Computed values

Within MACE-MPA-0 (machine-learned potential), VNiGe [P4/nmm] is found to have a lowest optical phonon at the zone centre (negative if imaginary) of 72.57 cm⁻¹.
Ta3Co4Ge2Si2 [Immm] was studied in MACE-MPA-0 (machine-learned potential), where its lowest optical phonon at the zone centre (negative if imaginary) equals 80.26 cm⁻¹.
Within MACE-MPA-0 (machine-learned potential), Mg2Mn3S2Te3 [R3m] is found to have a lowest optical phonon at the zone centre (negative if imaginary) of 24.15 cm⁻¹.
Within SevenNet-l3i5+D3(BJ) (machine-learned potential), alpha-KrF2 [I4/mmm] is found to have a lowest optical phonon at the zone centre (negative if imaginary) of 80.92 cm⁻¹.
Tl2Al2Se3Te [Pm] was studied in SevenNet-l3i5+D3(BJ) (machine-learned potential), where its lowest optical phonon at the zone centre (negative if imaginary) equals 28.48 cm⁻¹.
Sc3Cu2Hg [P4/mmm] was studied in SG4, where its lowest optical phonon at the zone centre (negative if imaginary) equals 73.55 cm⁻¹.
Within PBEsol, SrMgO4 [C2] is found to have a lowest optical phonon at the zone centre (negative if imaginary) of 149.4 cm⁻¹, a mean electronic relative permittivity of 3.448 and a long-wavelength refractive index (mean over directions) of 1.857.
Within PBEsol, NaNCO [R3m] is found to have a lowest optical phonon at the zone centre (negative if imaginary) of 117.3 cm⁻¹, a mean electronic relative permittivity of 2.202, a long-wavelength refractive index (mean over directions) of 1.484 and a birefringence (extraordinary less ordinary index) of 0.262. When NaNCO (R3m) is measured, the refractive index is 1.389 (F5_1 type, at 589 nm, in the basal plane).
Within SevenNet-l3i5 (machine-learned potential), Co5PdCu2 [R3m] is found to have a lowest optical phonon at the zone centre (negative if imaginary) of 43.59 cm⁻¹.
Within PBEsol, Sn4STe3 [R3m] is found to have a lowest optical phonon at the zone centre (negative if imaginary) of 34.98 cm⁻¹.
Within r²SCAN, Fe7Co3PdNi3 [P4mm] (remark: doubtful: it relaxed to a cell whose proportions differ from the given one's by over 8%) is found to have a lowest optical phonon at the zone centre (negative if imaginary) of 50.60 cm⁻¹.
Within PET-OMAD-S (machine-learned potential), RbZnSeH [R-3m] is found to have a lowest optical phonon at the zone centre (negative if imaginary) of 48.16 cm⁻¹.
Within PBEsol, NpPt [Cmcm] is found to have a lowest optical phonon at the zone centre (negative if imaginary) of 51.10 cm⁻¹.
LuRh2Ni [P4/mmm] was studied in PET-OMat-S (machine-learned potential), where its lowest optical phonon at the zone centre (negative if imaginary) equals 102.1 cm⁻¹.
Within MACE-MPA-0 (machine-learned potential), CoNi7Si2 [I4/mmm] (remark: not the ground state) is found to have a lowest optical phonon at the zone centre (negative if imaginary) of 111.5 cm⁻¹.
MnWSe4 [P2/c] was studied in PET-OMat-S (machine-learned potential), where its lowest optical phonon at the zone centre (negative if imaginary) equals 13.90 cm⁻¹.
C24H12Cl4N4O2S8 [P-1] was studied in rVV10, where its lowest optical phonon at the zone centre (negative if imaginary) equals 33.96 cm⁻¹.
Within PBEsol, RuW3Ni2Co2Al8 [Fmmm] is found to have a lowest optical phonon at the zone centre (negative if imaginary) of -46.83 cm⁻¹.
Within HSE06, Ni3AgSn2Sb [Cm] is found to have a lowest optical phonon at the zone centre (negative if imaginary) of 74.98 cm⁻¹.
La2OsIrSi4 [Amm2] was studied in SevenNet-0 (machine-learned potential), where its lowest optical phonon at the zone centre (negative if imaginary) equals 57.68 cm⁻¹.
Within PET-MAD-S 1.6 (machine-learned potential), Nb4GaC3 [P6_3/mmc] is found to have a lowest optical phonon at the zone centre (negative if imaginary) of 48.56 cm⁻¹.
PdAuIn4 [P4/mmm] was studied in HSE06, where its lowest optical phonon at the zone centre (negative if imaginary) equals 68.26 cm⁻¹.
half-Heusler ZrPdPb was studied in PBEsol, where its lowest optical phonon at the zone centre (negative if imaginary) equals 148.7 cm⁻¹ and its birefringence (extraordinary less ordinary index) equals 0.000.
U2CoC2 [I4/mmm] was studied in LDA, where its lowest optical phonon at the zone centre (negative if imaginary) equals 82.95 cm⁻¹.